hexagonal La2O3 (space group P-3m1, No. 164), substitutional Ge impurity at the La site neighboring a substitutional Y impurity at the La site (Ge_La–Y_La), charge -3, atom: Y with 7 O at 2.16 to 3.07 Å, part of the defect by r2SCAN ΔSCF (remark: such values missed their lab check, which had only other elements) -> core-level Y 3d binding-energy shift (relative to Y on La's site at charge 0) -0.76 eV, initial-state part of the Y 3d shift (relative to Y on La's site at charge 0) -0.72 eV, final-state (screening) part of the Y 3d shift (relative to Y on La's site at charge 0) -0.04 eV